Simulation summary

According to r²SCAN+rVV10, a W-on-Ti substitution (next to 8 Ga and 4 Ti) in Ti3Ga5 (Pmmm, no. 47) (substitution level 1/12) (remark: doubtful: it includes the strain energy of another functional's geometry) has an energy of substitution of 1.34 eV.
According to DFT-r2SCAN, a Sn-on-Ta substitution (site 2 of 2) in Ta2W3TiC6 (P4mm, no. 99) (substitution level 1/8) has an energy of substitution of 5.54 eV.
At the vdW-DF3-opt2 level, Hf3ZnO (Cmcm, no. 63) shows a volume per atom of 15.9 A^3/atom.
At the AM05 level, L12 ZrRh3 (Pm-3m, no. 221) shows a mean density of states in a window of roughly ±0.4 eV centred on E_F of 0.955 states/eV per atom.
At the DFT-HSE06 level, the (100) surface of In2Al3N5 (C2) (7.3 Å film) shows a ⟨d_NN⟩ of 1.875 Å, a vertical distance between the film's topmost and bottommost nuclei of 7.013 Å and a shortest interatomic distance of 1.765 Å.
According to DFT-HSE06, the (10-10) surface of K2Mg2Si2O7 (P-31m) (13.2 Å film) has a conduction band minimum below the vacuum level of 0.57 eV.
At the DFT-HSE06 level, a neutral O interstitial in CaPtZnAl2 (I4mm) (25-atom cell) shows a mean density of states in a window of roughly ±0.4 eV centred on E_F of 0.360 states/eV per atom.
At the r²SCAN+D3(BJ) level, Nb4SeS11 (Pm) shows an average distance from Nb to its 8 nearest neighbors of 2.546 Å.
According to DFT-HSE06, the (111) face of Tl2ReCl6 (Fm-3m, no. 225) (22.5 Å slab) (remark: not the ground state) has a surface energy γ of 0.04 J/m².
According to DD-RSH-CAM, an Au-on-In substitution (site 2 of 2) in gamma-InSe (7.14% Au-doped) (remark: doubtful) has a calculated largest gap near E_F of 0.944 eV. When undoped InSe (rhombohedral, R3m) is measured, the band gap is 1.32 eV (indirect).
At the DFT-HSE06 level, a neutral vacancy on the O sublattice (site 1 of 3) in CaPbHf2O6 (Imm2, no. 44) (40-atom cell, chemical potentials of the pure elements) shows a defect formation energy of 6.04 eV.
At the DFT-PBEsol level, a neutral vacancy on the Rh sublattice (site 3 of 3) in Sr2Rh4CuSb3 (P-4m2, no. 115) (30-atom simulation cell) shows a mean density of states in a window of roughly ±0.4 eV centred on E_F of 0.593 states/eV per atom.
According to r²SCAN+rVV10, the (010) face of Ca2MnO4 (Pbam, no. 55) (9.2 Å slab) (remark: doubtful: it includes the strain energy of another functional's geometry) has a surface energy γ of 1.96 J/m².
At the DFT-HSE06 level, VMo3Ga2C2 (P3m1, no. 156) shows a mean density of states in a window of roughly ±0.4 eV centred on E_F of 0.455 states/eV per atom.
According to GW (G0W0 from r²SCAN), low cordierite Mg2Al4Si5O18 has a calculated largest gap near E_F of 7.898 eV and a calculated E_LUMO − E_HOMO of 7.898 eV.
According to DFT-PBEsol, Y6InTe5 (C2/m, no. 12) has a mean density of states in a window of roughly ±0.4 eV centred on E_F of 0.423 states/eV per atom.